Computed values

| compound | symmetry | method | result |
|---|---|---|---|
| tetragonal ordered Ba<sub>0.375</sub>Sr<sub>0.125</sub>Ca<sub>0.5</sub> | I4/mmm | r2SCAN | average net Bader charge per Ba atom 0.59 e; average net Bader charge per Sr atom 0.75 e; average net Bader charge per Ca atom -0.63 e |
| Ba2RhAg | P21/m | r2SCAN | average net Bader charge per Ba atom 1.09 e; average net Bader charge per Rh atom -1.36 e; average net Bader charge per Ag atom -0.82 e |